DFT results

formula & symmetry & case & theory & result & lab value \\
\hline
Sc-Pd-Zn compound ScPdZn & P-62m & - & r2SCAN meta-GGA & mass per unit volume 7.01 g/cm^3; energy above the lowest-energy combination of other phases 30 meV per atom; cohesive energy per atom 3.91 eV per atom; electronic DOS g(E$_{F}$) 0.77 per eV per atom & - \\
GeTe$_{2}$ (germanium ditelluride) & Fdd2 & - & r2SCAN+rVV10 & mass per unit volume 4.97 g/cm^3; energy above the lowest-energy combination of other phases 40 meV per atom; cohesive energy per atom 3.03 eV per atom & - \\
Ca-Y-Ni compound CaYNi & Cmcm & - & r2SCAN meta-GGA & mass per unit volume 3.82 g/cm^3; energy above the lowest-energy combination of other phases 26 meV per atom; cohesive energy per atom 3.84 eV per atom; electronic DOS g(E$_{F}$) 0.71 per eV per atom & - \\
Pb$_{3}$Bi$_{2}$Se$_{6}$ (lead bismuth selenide) & R-3m & - & vdW-DF-cx & mass per unit volume 8.02 g/cm^3; energy above the lowest-energy combination of other phases 3 meV per atom & - \\
Ca$_{8}$Fe$_{8}$La$_{8}$Mn$_{7}$NbO$_{48}$ & P1 & - & r2SCAN+U & mass per unit volume 5.65 g/cm^3; energy above the lowest-energy combination of other phases 9 meV per atom & - \\
KMnO₆WY & P2₁ & - & r2SCAN meta-GGA & mass per unit volume 6.16 g/cm^3; energy above the lowest-energy combination of other phases 20 meV per atom; cohesive energy per atom 6.01 eV per atom & - \\
Ni$_{2}$Te (nickel telluride) & P-3m1 & - & DFT-LDA & mass per unit volume 8.41 g/cm^3; energy above the lowest-energy combination of other phases 12 meV per atom; electronic DOS g(E$_{F}$) 0.61 per eV per atom & - \\
K$_{3}$AlSe$_{3}$ (potassium aluminum selenide) & P2$_{1}$/c & - & r2SCAN+rVV10 & mass per unit volume 3.00 g/cm^3; energy above the lowest-energy combination of other phases -20 meV per atom; cohesive energy per atom 3.48 eV per atom & - \\
Cu2GaAlSe4 & I-4 & - & r2SCAN meta-GGA & mass per unit volume 5.17 g/cm^3; energy above the lowest-energy combination of other phases 1 meV per atom; cohesive energy per atom 3.71 eV per atom & - \\
In$_{2}$S$_{2}$Te & I4$_{1}$md & - & r2SCAN+rVV10 & mass per unit volume 4.52 g/cm^3; energy above the lowest-energy combination of other phases 35 meV per atom; cohesive energy per atom 3.41 eV per atom & - \\
Sr2Pt4As2P & I-4m2 & - & r2SCAN meta-GGA & mass per unit volume 10.54 g/cm^3; energy above the lowest-energy combination of other phases 21 meV per atom; cohesive energy per atom 4.91 eV per atom; electronic DOS g(E$_{F}$) 0.63 per eV per atom & - \\
Zr$_{3}$Cu$_{4}$Si$_{4}$ (zirconium copper silicide) & Immm & - & r2SCAN meta-GGA & mass per unit volume 6.51 g/cm^3; energy above the lowest-energy combination of other phases -7 meV per atom; cohesive energy per atom 5.28 eV per atom; electronic DOS g(E$_{F}$) 0.43 per eV per atom & - \\
W-Ru compound WRu$_{3}$ & P-6m2 & - & r2SCAN meta-GGA & mass per unit volume 14.31 g/cm^3; energy above the lowest-energy combination of other phases 131 meV per atom; cohesive energy per atom 6.63 eV per atom; electronic DOS g(E$_{F}$) 0.98 per eV per atom & - \\
GeNY$_{3}$ & Cmcm & - & r2SCAN meta-GGA & mass per unit volume 5.57 g/cm^3; energy above the lowest-energy combination of other phases 81 meV per atom; cohesive energy per atom 5.40 eV per atom; electronic DOS g(E$_{F}$) 0.54 per eV per atom & - \\
ZnAl2S4 & I-4 & - & r2SCAN+rVV10 & mass per unit volume 2.86 g/cm^3; cohesive energy per atom 4.27 eV per atom & ZnAl2S4 (wurtzite, P63mc): density 2.727 g/cm³ (calculated from lattice parameters) \\
SnVO$_{4}$ (tin vanadium oxide) & I4$_{1}$md & - & r2SCAN+U+rVV10 & mass per unit volume 5.94 g/cm^3; energy above the lowest-energy combination of other phases 40 meV per atom & - \\
Pr2Co14Al3 & R-3m & - & r2SCAN meta-GGA & mass per unit volume 7.67 g/cm^3; energy above the lowest-energy combination of other phases 123 meV per atom; electronic DOS g(E$_{F}$) 0.98 per eV per atom & - \\
Al$_{2}$CaS$_{2}$Se$_{2}$ & Fddd & nonmagnetic calculation & r2SCAN+rVV10 & mass per unit volume 3.24 g/cm^3; cohesive energy per atom 4.56 eV per atom & - \\
BaZrTe3 & Pnma & - & r2SCAN+rVV10 & mass per unit volume 6.04 g/cm^3; energy above the lowest-energy combination of other phases -1 meV per atom; cohesive energy per atom 4.60 eV per atom & - \\
Ca3Zr2O7 & Cmc21 & - & r2SCAN+rVV10 & mass per unit volume 4.29 g/cm^3; energy above the lowest-energy combination of other phases 27 meV per atom; cohesive energy per atom 6.78 eV per atom & - \\
Ba-Ac-Pt compound Ba$_{2}$AcPt & P4/nmm & - & r2SCAN meta-GGA & mass per unit volume 5.99 g/cm^3; cohesive energy per atom 3.96 eV per atom & - \\
Y-Ni-Zn-Al compound YNi$_{3}$ZnAl & P-62m & - & r2SCAN meta-GGA & mass per unit volume 6.78 g/cm^3; energy above the lowest-energy combination of other phases 5 meV per atom; cohesive energy per atom 4.36 eV per atom; electronic DOS g(E$_{F}$) 0.44 per eV per atom & - \\
Ti$_{5}$TaB$_{3}$ (titanium tantalum boride) & C2/m & - & r2SCAN meta-GGA & mass per unit volume 5.69 g/cm^3; cohesive energy per atom 5.85 eV per atom; electronic DOS g(E$_{F}$) 0.703 per eV per atom & - \\
AsInTeZn & Pca2$_{1}$ & - & r2SCAN meta-GGA & mass per unit volume 5.57 g/cm^3; energy above the lowest-energy combination of other phases 14 meV per atom; cohesive energy per atom 2.71 eV per atom & - \\
LiNbF$_{6}$ (lithium hexafluoroniobate) & R-3 & - & r2SCAN meta-GGA & mass per unit volume 3.31 g/cm^3; cohesive energy per atom 5.02 eV per atom & - \\
ScAl$_{2}$B$_{6}$ (scandium aluminum boride) & P6/mmm & - & r2SCAN meta-GGA & mass per unit volume 3.39 g/cm^3; energy above the lowest-energy combination of other phases 35 meV per atom; cohesive energy per atom 5.72 eV per atom; electronic DOS g(E$_{F}$) 0.16 per eV per atom & - \\
wurtzite gallium mononitride & P6$_{3}$mc & nonmagnetic calculation & r2SCAN meta-GGA & mass per unit volume 6.11 g/cm^3; cohesive energy per atom 4.47 eV per atom & GaN (P63mc): cohesive energy 206 kcal/mol; GaN (wurtzite, P63mc): density 6.1 g/cm³ (300 K) \\
LuMoO$_{4}$ (lutetium molybdenum oxide) & C2/c & - & r2SCAN+U & mass per unit volume 7.90 g/cm^3; energy above the lowest-energy combination of other phases -13 meV per atom & - \\
C$_{6}$H$_{4}$O$_{4}$N$_{2}$ & P-1 & - & r2SCAN+rVV10 & mass per unit volume 1.83 g/cm^3; energy above the lowest-energy combination of other phases 216 meV per atom; cohesive energy per atom 5.27 eV per atom & - \\
PdCrTiO$_{6}$ (palladium chromium titanium oxide) & P4$_{2}$nm & - & r2SCAN+U & mass per unit volume 5.48 g/cm^3; energy above the lowest-energy combination of other phases 36 meV per atom & - \\
Nd$_{8}$MnGa$_{7}$O$_{24}$ (neodymium manganese gallium oxide) & P-1 & - & r2SCAN+U & mass per unit volume 7.42 g/cm^3 & - \\
BSi$_{3}$Ti$_{5}$ & P6$_{3}$/mcm & - & r2SCAN meta-GGA & mass per unit volume 4.43 g/cm^3; energy above the lowest-energy combination of other phases 33 meV per atom; cohesive energy per atom 5.67 eV per atom; electronic DOS g(E$_{F}$) 0.70 per eV per atom & - \\